Simulation summary

compound  symmetry  system  theory  remark  result
interstitial O in a stack of amorphous Al2O3 between W(110) electrodes with 6.2 more O per nm²  -  N = 8.8×10¹³ cm⁻², 1.4 Å from the electrode's outermost plane at interface 1  HSE  one site in one model; not checked against measurements  E^f at EF of the metal electrode, vs. O2 molecules -4.18 eV
head-to-tail 90° (101) domain wall in tetragonal PbTiO3 containing a substitutional Na_Pb defect  -  charge state -1, defect at fractional coordinates (0, 0, 0) of the nonpolar parent cell, one defect per 89 Å² of domain wall  PBEsol on r²SCAN+rVV10 geometries  not checked against measurements; a lower bound  barrier to domain-wall motion in the defect-free reference, same wall area 0.047 eV
wz-Al0.75Sc0.25N with Ge and compensating vacancies on 12.5% and 4.17% of the cation lattice sites, respectively  -  fully relaxed, single Al28Sc12Ge6N48 SQS  HSE  the same calculation in r2SCAN+rVV10 missed its lab check  εxx^∞ (x ⊥ c) 4.71; ε∞,∥ 4.89
the gas-phase dissociation ZnHMe → ZnH + CH3  -  -  B2GP-PLYP-D3(BJ)//ωB97X-D3(BJ)  not checked against measurements  bond dissociation energy (BDE) at 0 K 3.07 eV
the gas-phase dissociative ionization e⁻ + IrCp(CO)(py) → IrCp(py) + CO⁺ + 2 e⁻  -  py: pyridine  B2GP-PLYP-D3(BJ)//ωB97X-D3(BJ)  not checked against measurements  thermochemical reaction threshold ΔE(0 K) 15.35 eV
boron monophosphide (BP)  F-43m  vacancy-type Frank partial dislocation, Burgers vector 1/3⟨111⟩, line along ⟨110⟩, fault plane (111), core structure: 5/7 ring, with every atom fourfold, dipole array with cores 13 Å apart  r²SCAN  not checked against measurements; the cell has little or no gap, so it may not be converged  length of the most compressed B-P bond, P core 1.85 Å; d_max(B–P) at the P core 2.27 Å; shortest P-P bond length at the P core 2.14 Å; longest P–P bond length in the P dislocation core 2.34 Å
the gas-phase reaction GaCl2(NHtBu) → GaCl2(NH2) + Me2C=CH2  -  -  transition-state theory on PBE0-D3(BJ)  not checked against measurements  log10 k_uni (s⁻¹) in the high-pressure limit at 200 °C -17.4; log10 k_uni (s⁻¹) in the high-pressure limit at 300 °C -12.0; log10 k_uni (s⁻¹) in the high-pressure limit at 400 °C -8.1
gas-phase electron-impact dissociative ionization e + CBr3 → CBr2⁺ + Br + 2e  -  -  ωB97M-V//ωB97X-D3(BJ)  not checked against measurements  thermochemical reaction threshold ΔE(0 K) 11.04 eV
one Ti atom on free-standing pristine monolayer 1T-PtSe2  -  -  HSE06+rVV10 on r²SCAN+rVV10 geometries  not checked against measurements; may not be converged; a trap on the path costs more to leave  penetration barrier through the sheet from the landing site 0.23 eV
interstitial O2 in a-InGaZnO4 (cooling rate 270 K/ps)  -  at a void-edge site hosting molecular O2 (S = 1) at q = 0, neither O coordinated to a metal, EF = EC, O2 gas reference  r²SCAN  a learned potential made the glass; not checked against measurements, and a related check on crystals missed; without dispersion; one site in one model; includes a lasting rearrangement of the glass  formation energy of the defect in the -1 charge state 0.08 eV; formation energy of the defect in the -2 charge state -0.17 eV
first intermediate in the aqueous cleavage of the Si-N bond of Si(NH2)3-N(SiH3)2 (a cluster model of silicon nitride) by HF with H3O⁺  -  3 further explicit waters, etchant at 1 mol/L, its parts already together, associative path; at this point: adduct  B3LYP-D4/C-PCM  -  interatomic distance r(Si-N) for the bond to the departing group 1.731 Å; internuclear separation R(Si–O) of the new bond 1.868 Å; angle between the newly formed bond and the leaving-group bond 94 deg
Rh7B3  P63mc  r2SCAN structure  HSE  -  G/A (ballistic) across (0001) 0.465 ×10¹⁵ S/m²; G/A (ballistic) across (10-10) 0.506 ×10¹⁵ S/m²; G/A (ballistic) across (11-20) 0.503 ×10¹⁵ S/m²; G/A (ballistic) across (10-11) 0.514 ×10¹⁵ S/m²